V_O with 2 added H near the a-Al2O3/a-InGaZn4O7 interface, 1.9 Å into the amorphous Al2O3 from interface 1; HISS (remark: one site in one model; the passivant doesn't stay bonded at the defect; its depth differs with its charge; the same calculation in HSE06 missed its lab check); ε(+4/+2) − E_VBM, a-InGaZn4O7: 2.94 eV
a-HfO2/a-InGaZn4O7 interface with a nearby oxygen vacancy, 2.9 Å into the amorphous InGaZn4O7 from interface 2, at a site bonded to 1 Ga + 3 Zn; TASK (remark: one site in one model; one charge is only metastable; the glass itself may hold the carrier; a lower structure may be missing; the same calculation in HSE06 missed its lab check); ε(+2/+1) − E_VBM, a-InGaZn4O7: 2.49 eV; ε(+2/0) − E_VBM, a-InGaZn4O7: 2.30 eV